First-principles data

formula, space group, system, method, remark, result, observed
rocksalt vanadium carbide, Fm-3m, -, PBE, -, C44 192.2 GPa; VRH Poisson's ratio 0.216; longitudinal sound velocity vl (polycrystalline) 10.10 km s⁻¹; aggregate shear-wave velocity VS 6.079 km s⁻¹; Debye temperature from elastic constants 962.8 K, Poisson's ratio = 0.22 (cubic)
Zn2RbBO3F2, R32, -, SevenNet-l3i5 (machine-learned potential), -, C44 8.58 GPa; VRH Poisson's ratio 0.258; longitudinal sound velocity vl (polycrystalline) 3.829 km s⁻¹; aggregate shear-wave velocity VS 2.188 km s⁻¹; Debye temperature from elastic constants 276.6 K, -
AgNi3N, Pm-3m, -, PET-OMat-S (machine-learned potential), -, C44 54.91 GPa; maximum phonon frequency at Γ (simulation cell) 539.4 cm⁻¹; VRH Poisson's ratio 0.347; longitudinal sound velocity vl (polycrystalline) 5.519 km s⁻¹; aggregate shear-wave velocity VS 2.668 km s⁻¹; Debye temperature from elastic constants 399.7 K, -
Cs2Rb2PCl, R-3m, -, PBE+D3(BJ), -, C44 4.98 GPa; VRH Poisson's ratio 0.291; longitudinal sound velocity vl (polycrystalline) 2.319 km s⁻¹; aggregate shear-wave velocity VS 1.260 km s⁻¹; Debye temperature from elastic constants 117.3 K, -
aluminum (Al), -, -, PBEsol, -, C44 39.73 GPa; VRH Poisson's ratio 0.313; longitudinal sound velocity vl (polycrystalline) 6.856 km s⁻¹; aggregate shear-wave velocity VS 3.576 km s⁻¹; Debye temperature from elastic constants 470.9 K, "C44 = 28.2 GPa (fcc, single crystal), Poisson's ratio = 0.34 (bulk), longitudinal speed of sound = 6374 m/s (isotropic, derived from tabulated elastic moduli), transverse speed of sound = 3.08 km/s (293 K, isotropic solid), Debye temperature = 428 K (low-temperature value)"
CaNi5, P6/mmm, -, CHGNet 0.3.0 (machine-learned potential), -, C44 58.57 GPa; VRH Poisson's ratio 0.316; longitudinal sound velocity vl (polycrystalline) 5.562 km s⁻¹; aggregate shear-wave velocity VS 2.885 km s⁻¹; Debye temperature from elastic constants 402.7 K, -
Nb2TiHf2N5, R3m, -, PET-OMat-S (machine-learned potential), -, C44 173.2 GPa; VRH Poisson's ratio 0.300; longitudinal sound velocity vl (polycrystalline) 6.523 km s⁻¹; aggregate shear-wave velocity VS 3.484 km s⁻¹; Debye temperature from elastic constants 520.2 K, -
InAlPBi, R3m, -, MACE-MPA-0 (machine-learned potential), -, C44 16.67 GPa, -
Hg2STe, P3m1, -, PET-MAD-S 1.6 (machine-learned potential), -, C44 11.09 GPa; VRH Poisson's ratio 0.359; longitudinal sound velocity vl (polycrystalline) 2.837 km s⁻¹; aggregate shear-wave velocity VS 1.330 km s⁻¹; Debye temperature from elastic constants 142.3 K, -
HfSiC2, P63mc, -, PET-MAD-S 1.6 (machine-learned potential), -, C44 42.30 GPa; VRH Poisson's ratio 0.308; longitudinal sound velocity vl (polycrystalline) 5.918 km s⁻¹; aggregate shear-wave velocity VS 3.117 km s⁻¹; Debye temperature from elastic constants 440.0 K, -
BiBaLi, P-6m2, -, MACE-MPA-0 (machine-learned potential), -, C44 8.49 GPa; VRH Poisson's ratio 0.269; longitudinal sound velocity vl (polycrystalline) 2.704 km s⁻¹; aggregate shear-wave velocity VS 1.521 km s⁻¹; Debye temperature from elastic constants 154.6 K, -
ZrO2, P42/nmc, -, r2SCAN, -, C44 27.55 GPa; VRH Poisson's ratio 0.332, "Poisson's ratio = 0.31 (tetragonal, TZP ceramic)"
Fe4C, Pm-3m, -, LDA, doubtful, C44 111.8 GPa; VRH Poisson's ratio 0.276; longitudinal sound velocity vl (polycrystalline) 7.747 km s⁻¹; aggregate shear-wave velocity VS 4.306 km s⁻¹; Debye temperature from elastic constants 669.8 K, -
AgBiO2, R-3m, -, SevenNet-l3i5 (machine-learned potential), -, C44 7.92 GPa; VRH Poisson's ratio 0.410, -
ordered CdSe0.5Te0.5, P3m1, -, SevenNet-l3i5 (machine-learned potential), -, C44 10.65 GPa; VRH Poisson's ratio 0.354; longitudinal sound velocity vl (polycrystalline) 3.134 km s⁻¹; aggregate shear-wave velocity VS 1.490 km s⁻¹; Debye temperature from elastic constants 155.2 K, -
In2PAs, P3m1, -, GFN1-xTB (tight binding), -, C44 14.99 GPa; VRH Poisson's ratio 0.354; HV (empirical estimate) 2.955 GPa; longitudinal sound velocity vl (polycrystalline) 4.117 km s⁻¹; aggregate shear-wave velocity VS 1.957 km s⁻¹; Debye temperature from elastic constants 217.8 K, -
AuGaO2, P63/mmc, on the lattice of AgGaO2, PBE, -, C44 29.41 GPa; VRH Poisson's ratio 0.338; longitudinal sound velocity vl (polycrystalline) 4.778 km s⁻¹; aggregate shear-wave velocity VS 2.364 km s⁻¹; Debye temperature from elastic constants 340.2 K, -
SiGe, P63mc, on the lattice of SiSn, GFN1-xTB (tight binding), -, C44 24.31 GPa; VRH Poisson's ratio 0.313; longitudinal sound velocity vl (polycrystalline) 5.655 km s⁻¹; aggregate shear-wave velocity VS 2.950 km s⁻¹; Debye temperature from elastic constants 325.5 K, -
ZnSnSe2, R-3m, -, PET-OMat-S (machine-learned potential), -, C44 19.22 GPa; VRH Poisson's ratio 0.368; longitudinal sound velocity vl (polycrystalline) 3.569 km s⁻¹; aggregate shear-wave velocity VS 1.629 km s⁻¹; Debye temperature from elastic constants 191.0 K, -
TiCuAl, P3m1, -, PBE, "doubtful: differences from other cells or methods may come from unequal k-meshes, smearings or other settings", C44 42.21 GPa; VRH Poisson's ratio 0.307; longitudinal sound velocity vl (polycrystalline) 5.705 km s⁻¹; aggregate shear-wave velocity VS 3.009 km s⁻¹; Debye temperature from elastic constants 406.2 K, -
In3GaTe4, P3m1, -, PBE+D3(BJ), -, C44 11.68 GPa; VRH Poisson's ratio 0.251, -
Ni4AgCuSn2, P4/mmm, -, SevenNet-l3i5 (machine-learned potential), doubtful: it relaxed to a cell whose proportions differ from the given one's by over 8%, C44 55.82 GPa; VRH Poisson's ratio 0.385; longitudinal sound velocity vl (polycrystalline) 4.427 km s⁻¹; aggregate shear-wave velocity VS 1.914 km s⁻¹; Debye temperature from elastic constants 266.3 K, -
MnTiCa2O6, P4/mmm, -, PET-OMat-S (machine-learned potential), not the ground state, C44 92.10 GPa, -
MnZnSn2O6, R3, -, PET-OMat-S (machine-learned potential), -, C44 28.03 GPa; VRH Poisson's ratio 0.352; longitudinal sound velocity vl (polycrystalline) 5.611 km s⁻¹; aggregate shear-wave velocity VS 2.680 km s⁻¹; Debye temperature from elastic constants 389.1 K, -
CoRuMo2, P4/mmm, -, MACE-MPA-0 (machine-learned potential), -, C44 118.6 GPa; VRH Poisson's ratio 0.329; longitudinal sound velocity vl (polycrystalline) 6.057 km s⁻¹; aggregate shear-wave velocity VS 3.058 km s⁻¹; Debye temperature from elastic constants 423.6 K, -
bcc potassium, -, -, LDA, -, C44 4.06 GPa; VRH Poisson's ratio 0.329, "C44 = 1.9 GPa (cubic, single crystal, 298 K, adiabatic), Poisson's ratio = 0.35 (bcc)"
GaAuMn6C2, P4/mmm, -, SevenNet-l3i5 (machine-learned potential), -, C44 4.61 GPa, -
NiCoMo, I4mm, -, MACE-MPA-0 (machine-learned potential), -, C44 126.2 GPa; VRH Poisson's ratio 0.335; longitudinal sound velocity vl (polycrystalline) 5.393 km s⁻¹; aggregate shear-wave velocity VS 2.685 km s⁻¹; Debye temperature from elastic constants 386.5 K, -
Al3NiAg, R3m, -, MACE-MPA-0 (machine-learned potential), -, C44 33.98 GPa; VRH Poisson's ratio 0.349; longitudinal sound velocity vl (polycrystalline) 5.062 km s⁻¹; aggregate shear-wave velocity VS 2.435 km s⁻¹; Debye temperature from elastic constants 327.9 K, -
Hf2LaNaO6, P4/mmm, -, SevenNet-0 (machine-learned potential), -, C44 61.46 GPa; VRH Poisson's ratio 0.299; longitudinal sound velocity vl (polycrystalline) 6.127 km s⁻¹; aggregate shear-wave velocity VS 3.283 km s⁻¹; Debye temperature from elastic constants 454.4 K, -
ZrNbSi2O8, I-4m2, -, MACE-MPA-0 (machine-learned potential), -, C44 89.25 GPa; VRH Poisson's ratio 0.309; longitudinal sound velocity vl (polycrystalline) 8.251 km s⁻¹; aggregate shear-wave velocity VS 4.340 km s⁻¹; Debye temperature from elastic constants 647.5 K, -
Bi4NiCr3, P-3m1, -, SevenNet-l3i5 (machine-learned potential), -, C44 30.94 GPa; VRH Poisson's ratio 0.357; longitudinal sound velocity vl (polycrystalline) 2.993 km s⁻¹; aggregate shear-wave velocity VS 1.411 km s⁻¹; Debye temperature from elastic constants 166.3 K, -